Crystal & Symmetry & Case & Method & Remark & Result & measured \\
\hline
anatase TiO2 & I41/amd & (110) surface, 6.7 Å film & GGA-PBEsol & - & calculated minimum direct band gap 2.237 eV & bulk TiO2 (anatase, I41/amd): smallest direct gap 3.5 eV \\
LaCuOS (lanthanum copper oxysulfide) & P-6m2 & (11-20) face, d$_{slab}$ = 4.0 Å & PBE+U+D3 & - & ionization energy 4.01 eV & - \\
Mg2GaAl3O8 & P1 & neutral O vacancy (site 7 of 8), 28-atom cell, from the pure elements & LDA & doubtful: it includes the strain energy of another functional's geometry & ΔE$_{f}$ 4.55 eV & - \\
tantalum vanadium nitride TaVN$_{2}$ & P-6m2 & - & GGA-PBEsol & - & a-axis lattice constant 2.840 Å; c-axis lattice parameter 5.494 Å & - \\
Zr2CN & P4/mmm & - & GGA-PBEsol & - & D(E) averaged from about 0.2 eV below to about 0.2 eV above E$_{F}$ 0.249 states/eV per atom; ⟨v$_{F}$⟩ 8.001 10⁵ m/s & - \\
(110)-oriented chalcopyrite magnesium silicon nitride surface & I-42d & d$_{slab}$ = 6.5 Å & GGA-PBEsol & - & ionization energy 5.27 eV & - \\
intermetallic Ta$_{4}$V & Fmmm & - & GGA-PBEsol & - & a-axis lattice constant 3.245 Å; b-axis length 4.603 Å; c-axis lattice parameter 22.44 Å; density 15.35 g/cm³; average nearest-neighbor distance 2.710 Å; shortest interatomic distance 2.639 Å & - \\
WSiO$_{4}$ & I-4m2 & aluminum incorporated on the tungsten sublattice, site fraction 1/4 & GGA-PBE & - & calculated maximum bandgap in the neighbourhood of the Fermi energy 2.156 eV; calculated HOMO-LUMO gap 0.469 eV & - \\
(11-20)-oriented ordered MgS$_{0.5}$Se$_{0.5}$ surface & R-3m & d$_{slab}$ = 7.5 Å & RPBE & - & ionization energy 5.08 eV & - \\
lithium silver fluoride LiAgF$_{2}$ & P6$_{3}$/mmc & - & GGA-PBEsol & - & formation enthalpy -1.93 eV atom⁻¹ & - \\
In2Ga4P3As3 & P1 & - & GGA-PBEsol & - & conduction-band effective mass 0.05 m0 & - \\
YSc$_{3}$In$_{2}$P$_{3}$N$_{3}$ & C2/m & - & GGA-PBEsol & doubtful: the gap is so narrow that the bands may be crossed or inverted & calculated energy band gap 0.13 eV & - \\
zinc-blende aluminium phosphide & - & - & PET-OMat-S (machine-learned potential) & - & V/N 20.9 Å³/atom & - \\
cadmium zinc selenide CdZn$_{2}$Se$_{3}$ & P6$_{3}$mc & (10-10) face, d$_{slab}$ = 7.1 Å & r²SCAN & - & ionization energy 5.83 eV & - \\
(010)-oriented In$_{6}$P$_{3}$Sb$_{2}$As surface & Cm & d$_{slab}$ = 13.0 Å & SevenNet-0 (machine-learned potential) & - & surface formation energy 0.32 J m⁻² & - \\
(11-20)-oriented ordered In$_{0.5}$Ga$_{0.25}$Al$_{0.25}$Sb surface & R3m & d$_{slab}$ = 9.1 Å & revPBE & doubtful: it includes the strain energy of another functional's geometry & surface formation energy 0.33 J m⁻² & - \\